Simulation summary

According to GW (G0W0 from PBEsol), TlAuSnF6 (No. 156) has a theoretical smallest direct gap of 3.884 eV.

At the GW (G0W0 from PBE) level, ordered Sn0.5Ge0.5O2 (No. 65) (shear strain of +1.8% between the [001] and [010] directions) shows a theoretical smallest direct gap of 2.640 eV.

According to GGA-PBEsol, ordered SrHf0.5Zr0.5O3 (No. 225) (P = 5 GPa) has a theoretical smallest direct gap of 3.527 eV.

According to HSE06@PBE, ordered Hf0.5Zr0.5GeO4 (No. 82) (uniaxially strained by +0.5% along [110]) has a theoretical smallest direct gap of 5.993 eV.

According to PBE0@PBE, ordered In0.75Ga0.25Se (No. 156) has a theoretical smallest direct gap of 1.607 eV.

According to rev-vdW-DF2, BiScSb2Te6 (No. 160) has a theoretical smallest direct gap of 0.445 eV.

According to GGA-PBE, CdPbS2 (No. 160) (in the unit cell of CdHgS2) has a theoretical smallest direct gap of 1.707 eV.

At the HSE level, a 2D slab of ZrSSe shows a theoretical smallest direct gap of 2.027 eV.

According to HSE06@PBE, Al4O5 (Cmcm) (at 7.5 GPa) has a theoretical smallest direct gap of 1.605 eV.

According to GGA-PBEsol, PbSnHfTiO6 (No. 216) has a theoretical smallest direct gap of 2.003 eV.

According to PBE0, HfSn3O8 (No. 6) (uniaxially strained by -1.6% along [100]) has a theoretical smallest direct gap of 4.695 eV.

According to GW (G0W0 from PBE), GeSi5 (No. 119) (P = 4 GPa) has a theoretical smallest direct gap of 1.050 eV.

At the B3LYP level, MgAl2ZrO6 (R32) shows a theoretical smallest direct gap of 5.673 eV.

At the HSE06@PBE level, ordered Ge0.1Si0.9 (No. 44) shows a theoretical smallest direct gap of 1.378 eV.

At the GGA-PBE level, W2TeO9 (No. 65) shows a theoretical smallest direct gap of 1.391 eV.

According to HSE, CuZn2InSe4 (No. 121) (P = 0.5 GPa) has a theoretical smallest direct gap of 1.322 eV.